Simulation summary

crystal, symmetry, case, functional, result, observed
Ag3 Ga2 Ni3, Pmmm, with the lattice vectors of Ni3Cu3Ga2, r²SCAN, Debye temperature from elastic constants 434.8 K, -
Ge4 Ti1 V2 Zr3, Amm2, -, HISS+SOC, D(E) averaged from about 0.2 eV below to about 0.2 eV above EF 0.396 states/eV per atom, -
Cd5 Se4 Te2 Zn1, P3m1, -, r²SCAN, volume per atom 29.9 Å³ per atom, -
Nb2GaC MAX phase, P63/mmc, +0.8% uniaxial strain along [11-20], r²SCAN, unit-cell parameter c 13.51 Å; calculated density 7.663 g/cc; average distance from each atom to its closest neighbor 2.342 Å; shortest C nearest-neighbour distance 2.182 Å; maximum first-shell C–neighbour separation r_max 2.191 Å; mean ε_trans -0.219 %, "unstrained Nb2GaC (P63/mmc): a = 3.13, c = 13.56 Å, density 7.73 g/cm³ (theoretical density from lattice parameters)"